Computed values

Crystal & Symmetry & System & Functional & Remark & log10 c$_{eq}$ (per lattice site) at 400 °C, stoichiometric composition & log10 of the equilibrium defect concentration per lattice site at 400 °C with 0.2 at.% excess Si & log10 of the equilibrium defect concentration per lattice site at 400 °C with 0.2 at.% excess W \\
\hline
W5Si3 & I4/mcm & interstitial W, in an open site, not as a dumbbell, lowest such form found & r2SCAN + dilute-defect thermodynamics with r2SCAN vibrations & not checked against measurements & -41.9 & -44.2 & -41.0 \\